Formula; Case; Theory; Remark; Result
clean Cu(111) surface after uptake of 4.6 N atoms/nm²; reaction 1/2 N2(g) → N(surface), 0.66 nm² slab cell; RPBE//r²SCAN+rVV10; "r2SCAN+rVV10 missed its lab check; a rebuilt layer, which a real surface needn't reach"; "mean ΔE_rxn from zero up to this coverage 1.64 eV; coverage-averaged reaction energy, 1.5 nm⁻² → this coverage 1.52 eV"
gas-phase dissociative ionization e⁻ + WO(OMe)2 → WO(OMe)⁺ + OCH3 + 2 e⁻; -; B2GP-PLYP-D3(BJ)//ωB97X-D3(BJ); "not checked against measurements; a ground state's spin is unsure"; thermochemical threshold Eth(0 K) 12.65 eV
N on O's site in amorphous In-Ga-Zn oxide (In:Ga:Zn = 2:2:1); mean over sites; r2SCAN; "a learned potential made the glass; not checked against measurements, and a related check on crystals missed; the RPA puts such levels lower in energy"; (+/−) charge transition level below the CBM 0.67 eV
AlN(0001) with every outermost Al atom capped, 75% by NH2 and 25% by NH3; reaction N-H* + MoOF4 → N-MoF4(OH)*, in-plane cell area 1.00 nm²; HSE06-D3(BJ)//r²SCAN+rVV10; "r2SCAN+rVV10 missed its lab check on barriers; a lower path may exist; includes a surface proton's move; other bonds change too; the polar slab has an unscreened field"; reaction barrier from the adsorbed state 0.75 eV